Compound, Symmetry, Case, Theory, Remark, Result
"C dangling bond (backed by three Si, a C adatom over a second-layer C) with added F near the interface of SiO2 on the polar faces of 4H-SiC", -, "0.4 Å into the amorphous SiO2 from interface 1, the Si face, (0001), of 4H-SiC against SiO2", HISS, "one site in one model; the site was built around H, so may be tight; a lower structure may be missing; not checked against measurements", "energy required to remove the F atom to a free neutral atom at fixed defect charge 0 4.76 eV; fluorine binding energy referenced to the isolated atom (εF = E_VBM of 4H-SiC, positive if favorable) 1.92 eV; E_bind(F) (isolated-atom reference, exothermic positive, EF at midgap of 4H-SiC) 3.75 eV; energy cost of removing the bound F as a free atom with EF at the conduction band edge of 4H-SiC 4.76 eV"
pentatitanium trisilicide, P6_3/mcm, "Na incorporated on the Ti sublattice, the lowest of the inequivalent sites, rich limits set by the pure elements or spontaneous vacancies, ignoring other compounds", optB86b-vdW on r2SCAN geometries, not checked against measurements, "solution energy of Na under Ti-rich conditions, relative to bulk Na 2.81 eV; solution energy of Na under Si-rich conditions, relative to bulk Na 1.57 eV"